tetragonal SnTi₈ (I4/mmm, tetragonal) was studied in r²SCAN+rVV10, where its bulk modulus equals 113 GPa.
Within r²SCAN+U, Cr2NbO6 (P42/mnm) is found to have a bulk modulus of 232 GPa.
triclinic SbPO₅H (P1̄, triclinic) was studied in DFT-r2SCAN, where its bulk modulus equals 44 GPa.
CaPt3As (P4/nmm) was studied in DFT-r2SCAN, where its bulk modulus equals 142 GPa.
Within DFT-r2SCAN, tetragonal Nb₂TaSi₂ (P4/mbm, tetragonal) is found to have a bulk modulus of 211 GPa.
monoclinic Pt₂Y₅ (C2/c, monoclinic) was studied in DFT-r2SCAN, where its bulk modulus equals 64 GPa.
Within r²SCAN+D4, monoclinic TaTiSe₄ (P2/m, monoclinic) is found to have a bulk modulus of 37 GPa.
Within DFT-r2SCAN, orthorhombic Cu₃RhSm₄ (Pmm2, orthorhombic) is found to have a bulk modulus of 71 GPa.
Ru2VIn (Fm-3m) was studied in DFT-r2SCAN, where its bulk modulus equals 231 GPa.
monoclinic CaSn₇S₈C₈N₈F₈ (Cm, monoclinic) was studied in r²SCAN+rVV10, where its bulk modulus equals 19 GPa.
cubic Ga₇Pd₃ (Im3̄m, cubic) was studied in DFT-r2SCAN, where its bulk modulus equals 108 GPa.
Within r²SCAN+rVV10, In2SiSe (I-42d) is found to have a bulk modulus of 54 GPa.
Nb4SiC3 (P63/mmc) was studied in DFT-r2SCAN, where its bulk modulus equals 253 GPa.
Within DFT-PBEsol, La11Au12Bi16Sb (P-4) is found to have a bulk modulus of 74 GPa.
rhombohedral Zn₁₅Ag₂K₂ (R3̄m, rhombohedral) was studied in DFT-r2SCAN, where its bulk modulus equals 64 GPa.
Within DFT-r2SCAN, VFeCo4Ga2 (R-3m) is found to have a bulk modulus of 196 GPa.
Within DFT-r2SCAN, hcp Zn (P63/mmc) is found to have a bulk modulus of 80 GPa. In experiments on it, the bulk modulus is 60 GPa.
Within r²SCAN+rVV10, güggenite (MgCu₂O₃) is found to have a bulk modulus of 117 GPa.
Within DFT-r2SCAN, monoclinic V₃Ti₂C₄ (C2/m, monoclinic) is found to have a bulk modulus of 235 GPa.
tetragonal Al₄Ag₈Sr (I4/mmm, tetragonal) was studied in DFT-r2SCAN, where its bulk modulus equals 88 GPa.
Within DFT-r2SCAN, monoclinic Zr₂Hf₂N₃ (C2/m, monoclinic) is found to have a bulk modulus of 219 GPa.
Within DFT-r2SCAN, Zr4TiC5 (R-3m) is found to have a bulk modulus of 234 GPa.
monoclinic Sc₆GeSe₅ (C2/m, monoclinic) was studied in r²SCAN+rVV10, where its bulk modulus equals 87 GPa.
Within DFT-r2SCAN, hexagonal Zn₆Pr₂Si₃ (P6̄2m, hexagonal) is found to have a bulk modulus of 90 GPa.
Zr4NbN4 (I4/m) was studied in DFT-r2SCAN, where its bulk modulus equals 236 GPa.
Within DFT-r2SCAN, G-phase Al₁₆Co₇Zr₆ is found to have a bulk modulus of 138 GPa.
monoclinic Sn₂Cd₂As₃P (C2, monoclinic) was studied in r²SCAN+rVV10, where its bulk modulus equals 60 GPa.
Within DFT-r2SCAN, orthorhombic FeVAs₂ (Pmc2₁, orthorhombic) is found to have a bulk modulus of 86 GPa.
Co3Te8 (R-3) was studied in DFT-r2SCAN, where its bulk modulus equals 56 GPa.
orthorhombic Al₂Y (Cmmm, orthorhombic) was studied in DFT-r2SCAN, where its bulk modulus equals 71 GPa. In the lab, Al2Y (Fd-3m) shows a bulk modulus of 80 GPa.
Within DFT-r2SCAN, cubic Ni₆MnAs (Fm3̄m, cubic) is found to have a bulk modulus of 189 GPa.
Within r²SCAN+rVV10, tetragonal In₂CdF₄ (I4/mmm, tetragonal) is found to have a bulk modulus of 43 GPa.